Simulation summary

Within RPBE//rev-vdW-DF2, the reaction SiCl2SiCl3* → SiCl3* + SiCl2* on Si-terminated TaSi2(10-12) (remark: not checked against measurements) is found to have an energy of reaction with all species adsorbed separately of -0.28 eV.
The reaction O-[C3H9Si]* + Hf(NMe2)4 → O-Hf(NMe2)3* + [C3H9Si]NMe2 (Hf(NMe2)4 = tetrakis(dimethylamido)hafnium) at a full inhibitor layer of (dimethylamino)trimethylsilane (bound by SiMe3(NMe2) + H* → SiC3H9* + C2H7N; 3.9 per nm²) on OH-terminated amorphous Ta2O5 (4.7 OH nm⁻²) (1.27 nm² supercell, gas pressure 10 Pa) was studied in transition-state theory on r2SCAN+rVV10 (remark: not checked against measurements; from a constrained structure, not a true saddle; one patch of a glass that a learned potential made; the slab has a lower form; with estimated vibrations), where its Arrhenius activation energy Ea with the adsorbed state as initial state, T = 250 °C equals 3.30 eV, its base-10 logarithm of the Arrhenius A factor for reaction from the adsorbed precursor state in s⁻¹ at 250 °C equals 8.5, its log10 of the first-order rate constant for reaction of the adsorbed species, in s⁻¹, at 250 °C equals -23.3 and its log10 of the fraction of impinging molecules that react at 250 °C equals -36.9.
A Zn atom (bonded to 4 O; 3.98 Å from the defect) at interstitial H (charge -1; as H on metal; nearest metals Ga at 1.5 Å, Zn at 2.6 Å, Ga at 3.0 Å, Ga at 3.0 Å and Ga at 3.1 Å) in non-crystalline In–Ga–Zn oxide with [In]:[Ga]:[Zn] = 1:3:2 was studied in LAK on r2SCAN geometries (remark: such values missed their lab check; a learned potential made the glass; usually not the lowest form at this charge), where its zinc-67 quadrupolar coupling C_Q equals 11.1 MHz.
An In atom (bonded to 4 O at 2.02 to 2.13 Å) in amorphous InGaZnO4 (cooled at 270 K/ps) (defect-free, quenched sample 1) was studied in r2SCAN with semicore states (remark: such values missed their lab check, which had only other elements; a learned potential made the glass), where its ¹¹⁵In C_Q equals -222 MHz.